Computed values

At the LDA level, HfNbPtS6 [P3m1] shows a density of states within about 0.2 eV of the Fermi level of 0.287 states/eV per atom.